DFT results

Within AM05, BeMg2TeSeS (space group Cm) (remark: doubtful: it includes the strain energy of another functional's geometry) is found to have an enthalpy of formation of -0.89 eV/atom.